Calculated properties

Crystal	Symmetry	Case	Functional	Theoretical Eg^dir [eV]
C20H10N2	#2	at a pressure of 2 GPa	TASK	0.983